First-principles data

Formula; Symmetry; System; Functional; Result
Pd2Au; Immm, no. 71; -; GGA-PBEsol; longest Au–neighbour distance in the first coordination sphere 2.793 angstrom
Zr3CN; R-3; -; r²SCAN; "a-axis lattice constant 5.697 angstrom; unit-cell parameter c 15.97 angstrom; ρ 6.651 g/cm3; average distance from each atom to its closest neighbor 2.289 angstrom; shortest center-to-vertex distance in the N coordination polyhedron 2.288 angstrom; longest N–neighbour distance in the first coordination sphere 2.325 angstrom"
ordered Ga0.75Al0.25P0.5As0.5; Pm, no. 6; -1.6% (001) biaxial strain; GGA-PBE; "a-axis lattice constant 5.524 angstrom; lattice parameter b 3.913 angstrom; unit-cell parameter c 8.032 angstrom; ρ 4.285 g/cm3; average distance from each atom to its closest neighbor 2.391 angstrom; shortest center-to-vertex distance in the P coordination polyhedron 2.374 angstrom"
HfPtS4; P2/m, no. 10; +2.4% (100) biaxial strain; PBE+D3(BJ); "a-axis lattice constant 5.513 angstrom; lattice parameter b 3.676 angstrom; unit-cell parameter c 6.003 angstrom; ρ 6.855 g/cm3; average distance from each atom to its closest neighbor 2.452 angstrom; shortest center-to-vertex distance in the Pt coordination polyhedron 2.428 angstrom"